First-principles data

| Formula | Case | Functional | Remark | Vertical charge transition level (charge +2 to +1) above the valence-band maximum of 4H-SiC [eV] | Franck-Condon relaxation energy in charge state +1 after the vertical transition from +2 [eV] | Vertical charge transition level (charge +1 to +2) above the valence-band maximum of 4H-SiC [eV] | Franck-Condon relaxation energy in charge state +2 after the vertical transition from +1 [eV] | 1D configuration coordinate offset ΔQ, charge states +2/+1 [amu^½ Å] |
|---|---|---|---|---|---|---|---|---|
| silicon vacancy close to the interface between a SiO<sub>2</sub> overlayer and 4H-SiC(1-100) | 3-C, 1-O bonded site in 4H-SiC, 1.1 Å from interface 2 | HSE06 | one site in one model; the defect moves or rebonds away from this site; this method missed its lab check | 1.78 | 0.42 | 0.77 | 0.58 | 0.9 |